Simulation summary

interstitial H near the interfaces of the HfO₂/SiO₂ stack on Si(110), 1.2 Å into the Si from interface 1, the upper (110) face of Si against SiO2, bonded to 1 O at charge +1, bonded to 1 Si at charge -1 by DFT-HSE06 (remark: one site in one model; a metastable level; its depth differs with its charge; this method missed its lab check) → +1/0 trap level above the silicon valence band edge 0.92 eV, E_CBM(Si) − ε(+1/0) 0.20 eV, ε(+1/0) − E_VBM, a-SiO₂ 4.46 eV, separation between the amorphous SiO₂ conduction-band edge and the +1/0 trap level, EC − Et 3.01 eV, ε(+1/0) − E_VBM, a-HfO₂ 3.78 eV, separation between the amorphous HfO₂ conduction-band edge and the +1/0 trap level, EC − Et 1.78 eV